First-principles data

* Al2Ni2CoTi (space group Amm2, No. 38), (010) surface, 8.1 Å film: r²SCAN mean density of states in a window of roughly ±0.2 eV centred on E_F 0.717 states/eV per atom
* S (space group P3_221, No. 154): HSE06@PBE computed largest spacing between adjacent energy levels near the Fermi level 3.575 eV, computed gap between the highest occupied and lowest unoccupied levels 3.575 eV [measured: S (Fddd): band gap 2.5 eV]